Computed values

With HSE06, we obtain for Ge on In's site in CuInGeSe4 in I-4 a (+1/0) thermodynamic transition level above the valence band edge of 1.32 eV, a (+1/0) thermodynamic transition level below the conduction band edge of 0.41 eV, a (0/-1) thermodynamic transition level above the valence band edge of 1.45 eV and a (0/-1) thermodynamic transition level below the conduction band edge of 0.29 eV.
With r2SCAN with HSE06 band edges, we obtain for a substitutional Zn impurity at the Sc site (Zn$_\text{Sc}$) in B-type Sc$_2$O$_3$ in C2/m, #12 (crystallographic site 4i, (x, y, z) = (0.47, 0, 0.18)) (remark: further charges may be stable) a (0/-1) thermodynamic transition level above the valence band edge of 1.01 eV and a (0/-1) thermodynamic transition level below the conduction band edge of 4.22 eV.